First-principles data

Calculations on Sr2FeNbO6 in Fm-3m with r2SCAN+rVV10 (remark: not the ground state) yield a largest spin moment on one atom of 4.059 μB.